Simulation summary

We ran r2SCAN+rVV10 on C₁₂H₈CuN₄O₂ (P2₁, no. 4) and found that its electrons per atom (filled shells, N 2p) is 3.3, its band centre from the valence band top (filled shells, N 2p) is -4.94 eV, its electrons per atom (filled shells, H 1s) is 0.7 and its band centre from the valence band top (filled shells, H 1s) is -6.49 eV.
When La2Ru2In (Immm) is calculated with r2SCAN, the electrons per atom (filled shells, In 5s) is 1.1, the band centre from the Fermi level (filled shells, In 5s) is -5.93 eV, the electrons per atom (filled shells, In 5p) is 2.0 and the band centre from the Fermi level (filled shells, In 5p) is -2.17 eV.
When Sr₂Pb₂YCu₃O₈ (Pmna, no. 53) is calculated with r2SCAN+U, the electrons per atom (filled shells, Cu 3d) is 9.4, the band centre from the valence band top (filled shells, Cu 3d) is -3.38 eV, the electrons per atom (filled shells, O 2p) is 5.1 and the band centre from the valence band top (filled shells, O 2p) is -2.77 eV.
When LiBaCuAs₂ (I4̄m2, no. 119) is calculated with r2SCAN, the electrons per atom (filled shells, Ba 5p) is 6.0, the band centre from the Fermi level (filled shells, Ba 5p) is -13.87 eV, the electrons per atom (filled shells, Cu 3d) is 9.8, the band centre from the Fermi level (filled shells, Cu 3d) is -3.12 eV, the electrons per atom (filled shells, As 4s) is 1.7 and the band centre from the Fermi level (filled shells, As 4s) is -11.07 eV.